PdAu3 [I4/mmm] by HSE06 (remark: doubtful) => mean Fermi speed 12.10 10⁵ m/s
tetrataenite (FeNi), -1.5% uniaxial strain along [100] by WC (remark: doubtful) => mean Fermi speed 4.429 10⁵ m/s
PdV [Pm-3m] by PBEsol (remark: doubtful) => mean Fermi speed 3.097 10⁵ m/s, spin polarization ratio near the Fermi energy 42.51 %
Cd2PtAg [P4/mmm], on the lattice of Mg2PtAg by r2SCAN+SOC (remark: doubtful) => mean Fermi speed 7.846 10⁵ m/s
rhombohedral indium [R-3m] by WC (remark: doubtful) => mean Fermi speed 11.22 10⁵ m/s
tetragonal Cu$_2$Ag [I4/mmm] by optPBE-vdW (remark: doubtful) => mean Fermi speed 9.672 10⁵ m/s
HfAgGe [P-6m2] by r²SCAN (remark: doubtful) => mean Fermi speed 3.092 10⁵ m/s
In3Ga [I4/mmm] by r²SCAN (remark: doubtful) => mean Fermi speed 14.39 10⁵ m/s
cubic iron monosilicide [Pm-3m] by LDA => mean Fermi speed 1.773 10⁵ m/s
tetragonal Ga$_2$AgTa [P4/mmm] by r²SCAN (remark: doubtful) => mean Fermi speed 7.048 10⁵ m/s
tetragonal GaIn [P4/mmm] by HSE12s (remark: doubtful) => mean Fermi speed 16.80 10⁵ m/s
L12-ordered CuAu$_3$ by LDA (VWN) => mean Fermi speed 8.190 10⁵ m/s